rutile GeO2 [P42/mnm], vacancy of O next to a vacancy of O, charge +1, spin 1/2, about C2h symmetry, nucleus: O with 3 Ge at 1.87 to 1.92 Å, 4.45 Å from the atom with the most spin, mean of 2 alike; r2SCAN on HSE06 geometries (remark: in a test radical the isotropic part was over 25% off the all-electron value); isotropic hyperfine parameter a for ¹⁷O: -3.49 MHz; ¹⁷O anisotropic hfi parameter (A∥ − a)/2: -0.47 MHz
rock-salt MgO, Tc_Mg, charge +1, spin 1, about D4h symmetry, nucleus: O with 6 Mg at 2.07 to 2.12 Å, 4.69 Å from the atom with the most spin, mean of 16 alike; DD-PBE0 on HSE06 geometries; isotropic hyperfine parameter a for ¹⁷O: -0.20 MHz; ¹⁷O anisotropic hfi parameter (A∥ − a)/2: -0.15 MHz; ¹⁷O quadrupole coupling constant: -0.10 MHz; atomic spin population (Voronoi partitioning): 0.001 electrons
beta-Ga2O3, Os_Ga, charge +2, spin 3/2, on the Ga site with 6 O at a mean 2.00 Å, about Cs symmetry, nucleus: O with 2 Ga at 1.90 to 2.06 Å and 1 Os at 1.92 Å, 1.92 Å from the atom with the most spin, mean of 2 alike; DD-PBE0 on HSE06 geometries; isotropic hyperfine parameter a for ¹⁷O: -5.35 MHz; ¹⁷O anisotropic hfi parameter (A∥ − a)/2: -5.74 MHz; ¹⁷O quadrupole coupling constant: 4.76 MHz; atomic spin population (Voronoi partitioning): 0.177 electrons
ZrSiO4 [I41/amd], Y on Zr's site next to Y on Zr's site, charge -1, spin 1/2, about Cs symmetry, nucleus: O with 1 Si at 1.62 Å, 1 Zr at 2.11 Å and 1 Y at 2.39 Å, 2.85 Å from the atom with the most spin, mean of 2 alike; DD-PBE0 on HSE06 geometries; isotropic hyperfine parameter a for ¹⁷O: -2.79 MHz; ¹⁷O anisotropic hfi parameter (A∥ − a)/2: -3.94 MHz; ¹⁷O quadrupole coupling constant: -3.23 MHz; atomic spin population (Voronoi partitioning): 0.020 electrons
monoclinic HfO2, S_O-Lu_Hf complex, charge 0, spin 1/2, on the O site with 3 Hf at a mean 2.08 Å, about C1 symmetry, nucleus: O with 3 Hf at 2.06 to 2.23 Å and 1 S at 2.35 Å, 2.35 Å from the atom with the most spin; DD-PBE0 on HSE06 geometries (remark: this charge is never the stable one); isotropic hyperfine parameter a for ¹⁷O: -52.6 MHz; ¹⁷O anisotropic hfi parameter (A∥ − a)/2: -46.1 MHz; ¹⁷O quadrupole coupling constant: -3.10 MHz; atomic spin population (Voronoi partitioning): 0.275 electrons
α-quartz SiO2, Ge_Si-Ga_Si complex, charge 0, spin 1/2, about C1 symmetry, nucleus: O with 1 Ge at 1.81 Å and 1 Ga at 2.01 Å, with the most spin; r2SCAN on HSE06 geometries (remark: HSE06, which gave the structure, may spread the hole too far; in a test radical the isotropic part was over 25% off the all-electron value); isotropic hyperfine parameter a for ¹⁷O: -86.8 MHz; ¹⁷O anisotropic hfi parameter (A∥ − a)/2: -114 MHz
tetragonal SrTiO3 [I4/mcm, No. 140], Os_Ti, charge +3, spin 1/2, about C1 symmetry, nucleus: O with 1 Os at 1.87 Å, 1 Ti at 2.16 Å and 2 Sr at 2.81 to 2.82 Å, 1.87 Å from the atom with the most spin, mean of 2 alike; DFT-HSE06 (remark: some of the distortion may be the host's own); isotropic hyperfine parameter a for ¹⁷O: -6.95 MHz; ¹⁷O anisotropic hfi parameter (A∥ − a)/2: -17.4 MHz; atomic spin population (Voronoi partitioning): 0.108 electrons; s-orbital spin population in the atom's PAW sphere: 0.001 electrons; atomic p spin population ρp (PAW sphere): 0.080 electrons
α-Al2O3 [R-3c], Mg on Al's site next to Zn on Al's site, charge -1, spin 1/2, about C1 symmetry, nucleus: O with 3 Al at 1.83 to 1.96 Å and 1 Zn at 2.12 Å, 2.52 Å from the atom with the most spin; DD-PBE0 on HSE06 geometries (remark: HSE06, which gave the structure, may spread the hole too far); isotropic hyperfine parameter a for ¹⁷O: -9.54 MHz; ¹⁷O anisotropic hfi parameter (A∥ − a)/2: -11.1 MHz; ¹⁷O quadrupole coupling constant: 1.84 MHz; atomic spin population (Voronoi partitioning): 0.062 electrons